Calculated properties

crystal; space group; case; functional; remark; result
monoclinic hafnium oxide; P21/c; substitutional Y impurity at the Hf site, charge 0, spin 1/2, about C1 symmetry, nucleus: O with 2 Hf at 1.99 to 2.10 Å and 1 Y at 2.16 Å, 2.9 Å from the atom with the most spin; r2SCAN on HSE06 geometries; "a lower, rearranged state exists; in a test radical the isotropic part was over 25% off the all-electron value"; "¹⁷O Fermi contact term -7.50 MHz; ¹⁷O anisotropic HFCC A_aniso (A∥ = A_iso + 2A_aniso) -7.02 MHz"
α-quartz SiO2; P3221; C on O's site next to Ge on Si's site, charge 0, spin 1, about C1 symmetry, nucleus: O with 1 Si at 1.61 Å and 1 Ge at 1.74 Å, 2.96 Å from the atom with the most spin; DD-PBE0 on HSE06 geometries; -; "¹⁷O Fermi contact term -8.31 MHz; ¹⁷O anisotropic HFCC A_aniso (A∥ = A_iso + 2A_aniso) -2.42 MHz; quadrupolar coupling constant χ of oxygen-17 -6.48 MHz; local spin population from Voronoi analysis 0.029 electrons"
α-Al2O3; R-3c; vacancy of Al, charge 0, spin 3/2, about C3 symmetry, nucleus: O with 4 Al at 1.86 to 2.08 Å, 2.29 Å from the atom with the most spin, mean of 3 alike; r2SCAN on HSE06 geometries; "the ground state is unsure; in a test radical the isotropic part was over 25% off the all-electron value"; "¹⁷O Fermi contact term -12.6 MHz; ¹⁷O anisotropic HFCC A_aniso (A∥ = A_iso + 2A_aniso) -8.39 MHz"